Computed values

* monoclinic CdMgSeTe in Cc, #9: r2SCAN meta-GGA powder d$_{eff}$ 16.7 pm/V, maximum second-order NLO coefficient d for co-polarized fundamental and SH waves 23.2 pm/V, Miller's ratio 0.166 pm/V
* monoclinic AlAs$_2$LiO$_7$ in C2, #5: r2SCAN meta-GGA powder d$_{eff}$ 1.21 pm/V, maximum second-order NLO coefficient d for co-polarized fundamental and SH waves 1.94 pm/V, Miller's ratio 0.136 pm/V
* cubic PRhSe in P2$_1$3, #198: r2SCAN meta-GGA powder d$_{eff}$ 16.7 pm/V, maximum second-order NLO coefficient d for co-polarized fundamental and SH waves 22.8 pm/V, optical index n 4.166, Miller's ratio 0.004 pm/V
* SrTaO2N in Ima2: r2SCAN meta-GGA powder d$_{eff}$ 5.29 pm/V, maximum second-order NLO coefficient d for co-polarized fundamental and SH waves 9.40 pm/V, Miller's ratio 0.027 pm/V
* orthorhombic cesium dihydrogen arsenate: r2SCAN meta-GGA powder d$_{eff}$ 0.53 pm/V, maximum second-order NLO coefficient d for co-polarized fundamental and SH waves 0.94 pm/V, Miller's ratio 0.187 pm/V
* rhombohedral F$_8$I$_2$Pb$_5$ in R3m, #160: r2SCAN meta-GGA powder d$_{eff}$ 4.32 pm/V, maximum second-order NLO coefficient d for co-polarized fundamental and SH waves 4.80 pm/V, Miller's ratio 0.108 pm/V
* wurtzite copper(I) iodide: r2SCAN meta-GGA powder d$_{eff}$ 2.88 pm/V, maximum second-order NLO coefficient d for co-polarized fundamental and SH waves 3.30 pm/V, Miller's ratio 0.028 pm/V
* monoclinic AgC$_{12}$N$_2$H$_8$Cl in C2, #5: r2SCAN meta-GGA powder d$_{eff}$ 2.62 pm/V, maximum second-order NLO coefficient d for co-polarized fundamental and SH waves 4.06 pm/V, Miller's ratio 0.156 pm/V
* rhombohedral ordered Mg$_{0.5}$Cd$_{0.5}$S in R3m, #160: r2SCAN meta-GGA powder d$_{eff}$ 5.40 pm/V, maximum second-order NLO coefficient d for co-polarized fundamental and SH waves 7.46 pm/V, Miller's ratio 0.123 pm/V
* tetragonal GeMgO$_4$Zn in P4$_1$22, #91: r2SCAN meta-GGA powder d$_{eff}$ 0.00 pm/V, maximum second-order NLO coefficient d for co-polarized fundamental and SH waves 0.00 pm/V
* rhombohedral AlAsSZn in R3m, #160: r2SCAN meta-GGA powder d$_{eff}$ 16.2 pm/V, maximum second-order NLO coefficient d for co-polarized fundamental and SH waves 23.0 pm/V, Miller's ratio 0.085 pm/V
* orthorhombic InLa$_3$S$_6$ in Cmc2$_1$, #36: r2SCAN meta-GGA powder d$_{eff}$ 5.64 pm/V, maximum second-order NLO coefficient d for co-polarized fundamental and SH waves 8.41 pm/V, Miller's ratio 0.050 pm/V
* Pb2TiO(SeO3)2ClF in P21: r2SCAN meta-GGA powder d$_{eff}$ 1.62 pm/V, maximum second-order NLO coefficient d for co-polarized fundamental and SH waves 2.82 pm/V, Miller's ratio 0.047 pm/V
* hexagonal cadmium telluride: r2SCAN meta-GGA powder d$_{eff}$ 34.7 pm/V, maximum second-order NLO coefficient d for co-polarized fundamental and SH waves 70.7 pm/V, Miller's ratio 0.141 pm/V
* rhombohedral Mg$_2$O$_6$SnZr in R3, #146: r2SCAN meta-GGA powder d$_{eff}$ 2.25 pm/V, maximum second-order NLO coefficient d for co-polarized fundamental and SH waves 4.51 pm/V, Miller's ratio 0.098 pm/V
* triclinic BaMgNbO$_6$Y in P1, #1: r2SCAN meta-GGA powder d$_{eff}$ 2.92 pm/V, maximum second-order NLO coefficient d for co-polarized fundamental and SH waves 5.09 pm/V, Miller's ratio 0.080 pm/V
* rhombohedral cesium lead fluoride: r2SCAN meta-GGA powder d$_{eff}$ 0.92 pm/V, maximum second-order NLO coefficient d for co-polarized fundamental and SH waves 1.68 pm/V, Miller's ratio 0.163 pm/V
* Cu2InAlTe4 in I-4: r2SCAN meta-GGA powder d$_{eff}$ 80.4 pm/V, maximum second-order NLO coefficient d for co-polarized fundamental and SH waves 110 pm/V, Miller's ratio 0.115 pm/V
* high-temperature barium germanate: r2SCAN meta-GGA powder d$_{eff}$ 0.30 pm/V, maximum second-order NLO coefficient d for co-polarized fundamental and SH waves 0.41 pm/V, Miller's ratio 0.033 pm/V
* tetragonal Cu$_4$Se$_4$Ti in I$\bar{4}$2m, #121: r2SCAN meta-GGA powder d$_{eff}$ 96.5 pm/V, maximum second-order NLO coefficient d for co-polarized fundamental and SH waves 132 pm/V, Miller's ratio 0.142 pm/V
* orthorhombic InLa$_3$O$_6$ in Cmc2$_1$, #36: r2SCAN meta-GGA powder d$_{eff}$ 1.06 pm/V, maximum second-order NLO coefficient d for co-polarized fundamental and SH waves 2.30 pm/V, Miller's ratio 0.032 pm/V
* melilite-type BeCa$_2$O$_7$Si$_2$: r2SCAN meta-GGA powder d$_{eff}$ 0.08 pm/V, maximum second-order NLO coefficient d for co-polarized fundamental and SH waves 0.11 pm/V, Miller's ratio 0.013 pm/V
* rhombohedral Li$_4$NbO$_{12}$Ta$_3$ in R3, #146: r2SCAN meta-GGA powder d$_{eff}$ 8.62 pm/V, maximum second-order NLO coefficient d for co-polarized fundamental and SH waves 16.4 pm/V, Miller's ratio 0.167 pm/V
* tetragonal LiNbO$_6$W in P$\bar{4}$2$_1$m, #113: r2SCAN meta-GGA powder d$_{eff}$ 1.68 pm/V, maximum second-order NLO coefficient d for co-polarized fundamental and SH waves 2.30 pm/V, Miller's ratio 0.027 pm/V